Simulation summary

ordered Cd0.6Zn0.4Se0.4Te0.6 (R3m), biaxial ε_∥ = +0.75%, (0001) plane / HSE06 / strain component in the direction normal to (0001) -0.529 %
Ba2V2Se2OF2 (I4/mmm), +1.5% [100] uniaxial strain / HSE06 (remark: not the ground state) / computed E_gap 1.71 eV